First-principles data

At the HSE level, a regular Si-Si bond with added H near the interface of SiO2 on Si0.75Ge0.25(001) strained to Si (1.5 Å into the Si0.75Ge0.25 from interface 1) (remark: one site in one model; the passivant doesn't stay bonded at the defect; the defect moves or rebonds away from this site; this method missed its lab check) shows a Fermi contact coupling of 73Ge at the atom carrying the most spin, charge state 0 of -131.8 MHz.